Calculated properties

| Crystal | Symmetry | Functional | B$_0$ [GPa] |
|---|---|---|---|
| Ni1 O4 Zn2 | #65 | DFT (r2SCAN) | 172 |
| Ba3Sr(O2)4 | P2/c | r²SCAN+rVV10 | 83 |